Computed values

We ran GLLB-SC on Al2RuTi in #216 (+2.25% biaxial strain in the (111) plane, other dimensions held) and found that its harmonic mean of the directional hole effective masses is 0.616 m_0.

We ran r2SCAN+D3(BJ) on PdNb2S6 in C2/m (-1.2% biaxial strain in the (010) plane) and found that its distance from palladium to the furthest atom in its first coordination sphere is 2.328 Å and its lattice strain perpendicular to the (010) planes is 0.309 %.

We ran SG4 on La2SbBr2 in #164 (remark: doubtful: it includes the strain energy of another functional's geometry) and found that its formation energy from the elements is -1.66 eV per atom.

We ran HSE06 hybrid DFT on ZrAg2Ga in Fm-3m (remark: doubtful: it includes the strain energy of another functional's geometry) and found that its formation energy from the elements is -0.11 eV per atom.

When Ga2Si2O7 in #12 (-3.6% uniaxial strain along [001]) is calculated with GLLB-SC, the calculated bandgap is 6.35 eV.

We ran MACE-MPA-0 (machine-learned potential) on CrFe2S4 in Cm and found that its atomic volume is 14.2 A^3/atom.

We ran r2SCAN meta-GGA on Mn2Y2CSi2 in #12 (spins ferromagnetic) and found that its average DOS within approximately ±0.2 eV of the Fermi level is 0.501 states/eV per atom, its spin polarization near the Fermi level is -24.50 % and its largest local magnetic moment (spin contribution) is 1.674 μB.

When wurtzite CdS in P63mc is calculated with mBEEF, the CBM effective mass is 0.18 m_0. When CdS (P63mc) is measured, the electron mass is 0.2 m_e (at Γ).

When FeSbTe in #14 (+0.75% uniaxial strain along [100]) is calculated with GGA-PBEsol, the harmonic mean of the directional hole effective masses is 0.637 m_0, the E(ε) − E(0) is 0.677 meV/atom and the tension-positive uniaxial stress is 1.497 GPa.

When RbMg4Sb3 in P4/mmm (+1% uniaxial strain along [001]) is calculated with HSE06 hybrid DFT, the atomic volume is 31.7 A^3/atom.

We ran r2SCAN+D3(BJ) on PbLa2I2 in #166 (+1% biaxial strain in the (001) plane) and found that its CBM effective mass is 0.44 m_0.

We ran HSE06 hybrid DFT on Ti2Cd in P63/mmc and found that its average DOS within approximately ±0.2 eV of the Fermi level is 0.357 states/eV per atom, its spin polarization near the Fermi level is 29.64 %, its arithmetic mean of the Voigt and Reuss shear moduli is 46.45 GPa, its modulus of elasticity (Hill average) is 121.1 GPa, its elastic modulus C11 is 173.6 GPa and its elastic modulus C12 is 95.31 GPa.